DFT-LDA gives AlIn4N5 (C2/m) (+2% biaxial strain in the (001) plane) a computed smallest direct gap of 0.530 eV. PET-OMat-S (machine-learned potential) predicts that GaRe3 (Cmcm) (at 6 GPa) has a volume of 14.8 Å³ per atom.